Calculated properties

We ran HISS+SOC on hexagonal La2O3(10-11) (d_slab = 8.9 Å) and found that its IP is 3.30 eV. When monoclinic Ba1 Ca2 Cu1 Sr1 (P2/m) is calculated with HSEsol, the D(E) averaged from about 0.4 eV below to about 0.4 eV above EF is 0.830 states/eV per atom.